We ran r2SCAN ΔSCF on r2SCAN+rVV10 geometries on a surface Al atom (bonded to 3 N, and to F of the adsorbate; 0.1 Å below the adsorbate-free surface's top heavy atom) beside intact adsorbed hexafluorobutadiene on bare, unpassivated (10-10) AlN (at a coverage of 1.08/nm²) (remark: its lab check passed, but had no case like this; at best metastable, as a reacted form is lower) and found that its core-level Al 2p3/2 binding-energy shift (relative to the substrate's own line) is 0.76 eV, its initial-state part of the Al 2p3/2 shift (relative to the substrate's own line) is 0.51 eV and its final-state (screening) part of the Al 2p3/2 shift (relative to the substrate's own line) is 0.25 eV.